Computed values

Task: estimate the DFT (PBEsol) result for In2AlNSb2 (P3m1).
Answer: electron-phonon resistivity at 300 K 108.2 μΩ-cm